Cu3Sr2O5 in No. 65 was studied in PBEsol+U (remark: without LO-TO splitting), where its top zone-centre optical mode equals 585 cm⁻¹.
Within r2SCAN+U, Ba2La2MnW2O12 in R-3m (remark: has imaginary modes; without LO-TO splitting) is found to have a top zone-centre optical mode of 845 cm⁻¹.
InAl3P4 in P-43m was studied in r²SCAN (remark: without LO-TO splitting), where its top zone-centre optical mode equals 426 cm⁻¹.
Within r2SCAN+U, CeH2CP2O6 in C2/m (remark: without LO-TO splitting) is found to have a top zone-centre optical mode of 3080 cm⁻¹.
NbMnF6 in No. 225 was studied in r2SCAN+U (remark: has imaginary modes; without LO-TO splitting), where its top zone-centre optical mode equals 652 cm⁻¹.
Within r²SCAN, CaPdB2O6 in No. 148 (remark: without LO-TO splitting) is found to have a top zone-centre optical mode of 1269 cm⁻¹.
Within r²SCAN, CrHgO4 in No. 63 (remark: without LO-TO splitting) is found to have a top zone-centre optical mode of 941 cm⁻¹.
Within r²SCAN, TiHfO4 in No. 65 (remark: has imaginary modes; without LO-TO splitting) is found to have a top zone-centre optical mode of 809 cm⁻¹.